DFT results

HSE06 ΔSCF on r2SCAN+rVV10 geometries predicts that a Cl atom (in Cl2HSi; bonded to Si, and to La of the surface; one of 2 alike) of reacted SiHCl3 (split into Cl2HSi (on La and O) and Cl (on La)) on clean h-La2O3(0001) surface (adsorbate coverage of 0.83 per nm²) (remark: its lab check passed, but had no case like this; other products may be lower; a little less sure, as it converged slowly) has a BE(Cl 2p3/2) relative to E_vac of the surface prior to adsorption (single-line experimental calibration) of 204.77 eV.
r2SCAN ΔSCF on r2SCAN+rVV10 geometries predicts that a Cl atom (in Cl3Ti; bonded to Ti, and to Si of the surface; one of 2 alike) of reacted TiCl4 (split into Cl3Ti (on Ge and Si) and Cl (on Si)) on uncovered (100) face of Si0.5Ge0.5, reconstructed into asymmetric dimers with primitive (2×2) periodicity (adsorbate coverage of 0.82 per nm²) (remark: its lab check passed, but had no case like this; one random arrangement of the alloy; other products may be lower) has a BE(Cl 2p3/2) relative to E_vac of the surface prior to adsorption (single-line experimental calibration) of 204.60 eV.
r2SCAN ΔSCF on r2SCAN+rVV10 geometries predicts that a Cl atom (in AlCl2; bonded to Al) of the adsorbed product of the step O-H* + AlCl3 → O-AlCl2* + HCl on hydroxylated (010) face of beta-Ga2O3 bearing 5.8 terminal and 5.8 bridging OH groups per square nanometer (adsorbate coverage of 0.73 per nm²) (remark: its lab check passed, but had no case like this; the product may have lower forms) has a BE(Cl 2p3/2) relative to E_vac of the surface prior to adsorption (single-line experimental calibration) of 203.34 eV.
PBEsol ΔSCF on r2SCAN+rVV10 geometries predicts that a Cl atom (bonded to Nb, and to 2 Ru of the surface) of intact adsorbed NbCl5 on Ru(0001) with a quarter monolayer of atomic oxygen adsorbed at hcp hollows in a (2×2) arrangement (adsorbate coverage of 0.99 per nm²) (remark: its lab check passed, but had no case like this) has a Cl 2p3/2 binding energy (referenced to the Fermi level, calibrated to one measured line) of 198.86 eV.
r2SCAN ΔSCF on r2SCAN+rVV10 geometries gives a Cl atom (in Cl3Si; bonded to Si; one of 3 alike) of reacted SiCl4 (split into Cl3Si (on O) and CH3Cl (with CH3 from the slab, with no bond to the surface)) on (101) surface of α-cristobalite SiO2 with OCH3 at a coverage of 4.9 nm⁻² (adsorbate coverage of 0.61 per nm²) (remark: its lab check passed, but had no case like this; other products may be lower) a BE(Cl 2p3/2) relative to E_vac of the surface prior to adsorption (single-line experimental calibration) of 205.31 eV.
PBEsol ΔSCF on r2SCAN+rVV10 geometries gives a Cl atom (bonded to Mo) of intact adsorbed MoOCl4 on TaN(100) (cubic, clean, distorted) (adsorbate coverage of 0.65 per nm²) (remark: its lab check passed, but had no case like this; the thin slab distorts; the surface is metastable, as it has a lower form; partly dissociated, with a bond stretched by over 18%; the slab is probably too thin, so it may be 0.4 eV off; at best metastable, as a reacted form is lower) a Cl 2p3/2 binding energy (referenced to the Fermi level, calibrated to one measured line) of 197.24 eV.
PBEsol ΔSCF on r2SCAN+rVV10 geometries predicts that a Cl atom (in Cl2HSi; bonded to Si; Cl-Si 2.11 Å) of reacted SiHCl3 (split into Cl2HSi (on O) and Cl (on In)) on adsorbate-free In2O3(111) in the bixbyite structure (adsorbate coverage of 0.56 per nm²) (remark: its lab check passed, but had no case like this; other products may be lower) has a BE(Cl 2p3/2) relative to E_vac of the surface prior to adsorption (single-line experimental calibration) of 205.66 eV.
PBEsol ΔSCF on r2SCAN+rVV10 geometries gives a Cl atom (bonded to Si) of intact adsorbed SiH3Cl on uncovered (110) face of molybdenum (adsorbate coverage of 0.89 per nm²) (remark: its lab check passed, but had no case like this; at best metastable, as a reacted form is lower) a Cl 2p3/2 binding energy (referenced to the Fermi level, calibrated to one measured line) of 199.31 eV.
PBEsol ΔSCF on r2SCAN+rVV10 geometries gives a Cl atom (in Cl3W; bonded to W, and to Ti of the surface; one of 2 alike) of reacted WCl6 (split into Cl3W (on Si and Ti) and 3 × Cl (on Ti)) on bare C54-TiSi2(001) (coverage 0.64 per nm²) (remark: its lab check passed, but had no case like this; the thin slab distorts; the surface is metastable, as it has a lower form; other products may be lower) a Cl 2p3/2 binding energy (referenced to the Fermi level, calibrated to one measured line) of 199.13 eV.
r2SCAN ΔSCF on r2SCAN+rVV10 geometries predicts that a Cl atom (in Cl3Si; bonded to Si, and to Mg of the surface; Cl-Si 2.19 Å, Cl-surface Mg 2.67 Å; one of 2 alike) of the adsorbed product of the step Si2Cl6 → SiCl3* + SiCl3* (SiCl3 = trichlorosilyl) on clean MgO(100) slab (adsorbate coverage of 0.71 per nm²) (remark: its lab check passed, but had no case like this; the product may have lower forms) has a BE(Cl 2p3/2) relative to E_vac of the surface prior to adsorption (single-line experimental calibration) of 203.26 eV.
r2SCAN ΔSCF on r2SCAN+rVV10 geometries gives a Cl atom (in AlCl; bonded to Al) of reacted AlCl3 (split into AlCl (on N) and 2 × Cl (on Si)) on bare (10-10) β-Si3N4 (adsorbate coverage of 0.76 per nm²) (remark: its lab check passed, but had no case like this; other products may be lower) a BE(Cl 2p3/2) relative to E_vac of the surface prior to adsorption (single-line experimental calibration) of 205.10 eV.
r2SCAN ΔSCF on r2SCAN+rVV10 geometries gives a Cl atom (bonded to 2 Ga of the surface) of reacted Si2Cl6 (split into Cl4Si2 (on Ga and N) and 2 × Cl (on Ga)) on clean GaN(10-10) slab (adsorbate coverage of 1.01 per nm²) (remark: its lab check passed, but had no case like this; other products may be lower) a BE(Cl 2p3/2) relative to E_vac of the surface prior to adsorption (single-line experimental calibration) of 203.98 eV.
r2SCAN ΔSCF on r2SCAN+rVV10 geometries gives a Cl atom (bonded to Si, and to Hf of the surface; one of 2 alike) of intact adsorbed SiMe2Cl2 on amorphous HfO2 surface at a coverage of 6.7 OH per nm² (adsorbate coverage of 0.84 per nm²) (remark: its lab check passed, but had no case like this; one small patch, and a learned potential made the glass; at best metastable, as a reacted form is lower; a bond of the surface opens) a BE(Cl 2p3/2) relative to E_vac of the surface prior to adsorption (single-line experimental calibration) of 202.93 eV.
RPBE ΔSCF on r2SCAN+rVV10 geometries predicts that a Cl atom (bonded to P, and to Rh of the surface) of intact adsorbed PCl3 on uncovered (111) face of rhodium (adsorbate coverage of 1.01 per nm²) (remark: its lab check passed, but had no case like this; at best metastable, as a reacted form is lower) has a Cl 2p3/2 binding energy (referenced to the Fermi level, calibrated to one measured line) of 199.11 eV.
r2SCAN ΔSCF on r2SCAN+rVV10 geometries predicts that a Cl atom (bonded to Mo) of intact adsorbed MoO2Cl2 on clean In0.5Ga0.5As(110) slab (adsorbate coverage of 0.69 per nm²) (remark: its lab check passed, but had no case like this; the alloy is an ordered stand-in; less sure, as electrons probably drifted into a level that the hole pulls down) has a BE(Cl 2p3/2) relative to E_vac of the surface prior to adsorption (single-line experimental calibration) of 203.49 eV.
HSE06 ΔSCF on r2SCAN+rVV10 geometries predicts that a Cl atom (in Cl3Si; bonded to Si, and to Ti of the surface; Cl-Si 2.11 Å, Cl-surface Ti 2.67 Å) of the adsorbed product of the step Si2Cl6 → SiCl3* + SiCl3* (SiCl3 = trichlorosilyl) on bare rutile TiO2(110) (coverage 0.87 per nm²) (remark: its lab check passed, but had no case like this; the product may have lower forms) has a BE(Cl 2p3/2) relative to E_vac of the surface prior to adsorption (single-line experimental calibration) of 205.69 eV.
RPBE ΔSCF on r2SCAN+rVV10 geometries predicts that a Cl atom (bonded to P; one of 3 alike) of intact adsorbed PCl3 on uncovered (111) face of iridium (adsorbate coverage of 0.98 per nm²) (remark: its lab check passed, but had no case like this; at best metastable, as a reacted form is lower) has a Cl 2p3/2 binding energy (referenced to the Fermi level, calibrated to one measured line) of 199.16 eV.
r2SCAN ΔSCF on r2SCAN+rVV10 geometries predicts that a Cl atom (in Cl3Si; bonded to Si) of the adsorbed product of the step SiCl3* → SiCl2* + Cl* (earlier: Si2Cl6 dissociates at its bond to SiCl3; SiCl3 = trichlorosilyl) on clean TiN(100) slab (adsorbate coverage of 0.86 per nm²) (remark: its lab check passed, but had no case like this; the program warned about the relaxation's electronic state; the product may have lower forms; a charge-transfer final state, so the main line may lie higher) has a Cl 2p3/2 binding energy (referenced to the Fermi level, calibrated to one measured line) of 199.76 eV.
RPBE ΔSCF on r2SCAN+rVV10 geometries gives a Cl atom (bonded to Si and Co of the surface; one of 2 alike) of reacted SnCl4 (split into Cl2Sn (on Co and Si) and 2 × Cl (on Co and Si)) on uncovered (111) face of CoSi2 with a terminal silicon–cobalt–silicon trilayer (adsorbate coverage of 0.91 per nm²) (remark: its lab check passed, but had no case like this; other products may be lower) a Cl 2p3/2 binding energy (referenced to the Fermi level, calibrated to one measured line) of 198.88 eV.
HSE06 ΔSCF predicts that an added Cl atom (bonded to 1 O at 1.62 Å and 1 Ga at 2.40 Å with an angle of 94°; 1.2 Å into the amorphous Al2SiO5 from the interface at the Ga face (0001) of GaN) at a Ga dangling bond (backed by three N) with added Cl (charge +2; at the interface at the Ga face (0001) of GaN) in a stack of Al2SiO5 on GaN(0001) (remark: atoms' shifts narrowly missed their lab check; one small model of the interface; includes a wider rearrangement of the stack; atoms move off their sites) has a Cl 2p3/2 core-level energy below the GaN valence band maximum, with one-point calibration to experiment of 200.17 eV.
HSE06 ΔSCF on r2SCAN+rVV10 geometries gives a Cl atom (in C2H6ClSi; bonded to Si) of reacted SiMe2Cl2 (split into C2H6ClSi (on O) and Cl (on Al)) on bare alpha-Al2O3 (0001) (adsorbate coverage of 0.73 per nm²) (remark: its lab check passed, but had no case like this; other products may be lower) a BE(Cl 2p3/2) relative to E_vac of the surface prior to adsorption (single-line experimental calibration) of 204.25 eV.
PBEsol ΔSCF on r2SCAN+rVV10 geometries gives a Cl atom (in Cl3Ta; bonded to Ta, and to 3 Ta of the surface; one of 2 alike) of reacted TaCl5 (split into Cl3Ta (on Ta) and 2 × Cl (on Ta)) on uncovered (110) face of tantalum (adsorbate coverage of 0.81 per nm²) (remark: its lab check passed, but had no case like this; other products may be lower) a Cl 2p3/2 binding energy (referenced to the Fermi level, calibrated to one measured line) of 200.23 eV.
r2SCAN ΔSCF on r2SCAN+rVV10 geometries gives a Cl atom (in Cl2P; bonded to P; one of 2 alike) of reacted PCl3 (split into Cl2P (on Si) and Cl (on Si)) on Si(100)-(2×1):H,OH with one of each on every dimer and all OH along the same edge of the row (adsorbate coverage of 0.85 per nm²) (remark: its lab check passed, but had no case like this; the surface is metastable, as it has a lower form; other products may be lower) a BE(Cl 2p3/2) relative to E_vac of the surface prior to adsorption (single-line experimental calibration) of 204.08 eV.
r2SCAN ΔSCF on r2SCAN+rVV10 geometries gives a Cl atom (in Cl3Ti; bonded to Ti, and to W of the surface) of the adsorbed product of the step TiCl4 → TiCl3* + Cl* on W(110), with half a layer of O in threefold hollows (2×1) (coverage 0.88 per nm²) (remark: its lab check passed, but had no case like this; the product may have lower forms) a Cl 2p3/2 binding energy (referenced to the Fermi level, calibrated to one measured line) of 198.94 eV.